{"compound": "Mg4S2TeSe", "space_group": "R3m", "system": "1 + 1 superlattice", "method": "PBEsol", "hole conductivity effective mass (directional harmonic mean) [m_0]": 0.458}
{"compound": "Bi2STe2", "system": "sheet, two layers, turned 180°, Te over Te", "method": "PBE+D3(BJ)", "bilayer E_bind per unit area [J/m²]": 0.233}